Compound & Symmetry & Functional & Softest optical mode frequency at q = 0 (negative if unstable) [1/cm] \\
\hline
ZnCdMg2O4 & No. 123 & PBEsol & 109.2 \\